DFT results

Calculations on CuFe2GeC2O4F12(11-1) [C2/c, #15] with r²SCAN+rVV10 (remark: may be polar) yield an E_surf of 0.62 J m-2.

With r²SCAN+rVV10, we obtain for AgAuRu2Se5 [R3m, #160] a formation energy of -0.10 eV per atom.

With r²SCAN+rVV10, we obtain for Al2TeSe [P6_3mc, #186] a calculated minimum direct band gap of 1.80 eV.

With r2SCAN, we obtain for NbRe2Rh5(001) [Pmmn, #59] a vacuum work function of 4.44 eV.

With r²SCAN+rVV10, we obtain for Bi2TeSe5 [P-1, #2] a volume of 28.7 A^3/atom.

With r2SCAN, we obtain for the (041) surface of HfZn3 [Cmcm] an E_surf of 1.65 J m-2.

Calculations on Al2SnO5 [P2/m, #10] with r²SCAN+rVV10 yield a calculated minimum direct band gap of 3.63 eV.

Calculations on CuTiO2(TeO3) [P-1, #2] with r²SCAN+rVV10 yield a volume of 13.3 A^3/atom.

Calculations on WCuSi2 [Cm, #8] with r2SCAN yield a calculated band gap of 0.00 eV.

Calculations on Al2SiO5(110) [Pnnm, #58] with r2SCAN yield an E_surf of 0.82 J m-2.

With r²SCAN+rVV10, we obtain for Bi [Cmce, #64] a mass per unit volume of 9.81 g/cm³, a cohesive energy of the solid of 2.50 eV per atom and a N(EF) of 0.16 per eV per atom. Experiment gives Bi (rhombohedral, R-3m) a density of 9.8 g/cm³ (298 K). Experiment gives Bi (trigonal, R-3m) a cohesive energy of 2.17 eV per atom.

Calculations on CrThN2 [P4/mmm, #123] with r2SCAN yield a formation energy of -1.37 eV per atom.

Calculations on Hf5Fe2Cu [P6_3/mmc, #194] with r2SCAN yield a calculated band gap of 0.00 eV.

Calculations on Y2(CN2)3 [R-3c] with HSE06 yield a calculated minimum direct band gap of 5.31 eV.

Calculations on Re3C [R-3m, #166] with r2SCAN yield a volume of 12.4 A^3/atom.

With derived from DFT (r²SCAN), we obtain for P3NO9 [Cc] an energy gap Eg of the r²SCAN calculation used as input to G₀W₀ of 2.74 eV.

Calculations on CuZrSbO5 [P2_1/c, #14] with r²SCAN+rVV10 yield a mass per unit volume of 6.40 g/cm³ and a formation energy ΔEcp relative to the most competing phases of 90 meV per atom.

Calculations on CuCoIn2Se5 [P-3] with r²SCAN+rVV10 yield a volume of 24.0 A^3/atom.

Calculations on VSbF8 [Imm2] with r²SCAN+rVV10 (remark: the magnetic order is undecided) yield a magnetic moment per atom of 0.20 Bohr magnetons per atom.

With r2SCAN, we obtain for Ag2MgO2 [P2_1/c, #14] a magnetic moment per atom of 0.00 Bohr magnetons per atom.

Calculations on CaMnO2 [I-42d, #122] with r2SCAN yield a volume of 14.9 A^3/atom.

With r2SCAN, we obtain for MgAu(114) [I4_1/amd, #141] an E_surf of 1.02 J m-2.

Calculations on BaY2TiO6 [C2/m, #12] with r2SCAN yield a mass per unit volume of 4.89 g/cm³, a formation energy ΔEcp relative to the most competing phases of 103 meV per atom and a cohesive energy of the solid of 6.74 eV per atom.

With r²SCAN+DMFT at 600 K with a fixed double counting, paramagnetic, we obtain for ReFe16Al34 [I4/m, #87] (double counting: fixed, bands: r2scan, kelvin: 600) a calculated paramagnetic-phase band gap from dynamical mean-field theory of 0.0 eV, a DMFT mass renormalization of 1.07, a DMFT electronic specific heat coefficient per formula unit of 26.8 mJ/(mol K²), a largest PM-state long-lived site magnetic moment along one axis calculated with DMFT of 0.09 μ_B and a largest equal-time local moment along one axis in DMFT of 1.55 μ_B.